{"compound": "CsBiS2", "space_group": "R3m", "method": "DFT (LDA)", "direction-averaged hole mass mh (harmonic mean) [m0]": 1.319}
{"compound": "strontium oxyorthosilicate", "space_group": "I4/mcm", "method": "DFT-PBEsol", "orientationally averaged electronic relative permittivity εr,∞": 3.558, "long-wavelength index of refraction (isotropic average)": 1.886, "linear birefringence (e-ray index minus o-ray index)": -0.003, "observed": "Sr3SiO5 (P4/ncc): refractive index = 1.785 (at 589 nm, least principal value)"}
{"compound": "HfTiAu2", "space_group": "P4mm", "system": "-2.25% biaxial strain in the (001) plane", "method": "DFT (LDA)", "computed energy band gap [eV]": 0.00}
{"compound": "intermetallic Pt2Cu", "space_group": "I4/mmm", "method": "DFT-HSE06", "DOS within ~0.2 eV of EF [states/eV per atom]": 0.720, "⟨vF⟩ [10⁵ m/s]": 5.289}